Computed values

When PtCu (P-6m2) is calculated with MEAM (force field), the relative energy E_rel (reference: Cmmm structure) is -115.0 meV/atom. We ran PBEsol on CuAl3 (P4/mmm) (remark: doubtful: it includes the strain energy of another functional's geometry) and found that its relative energy E_rel (reference: Cmmm structure) is -58.15 meV/atom.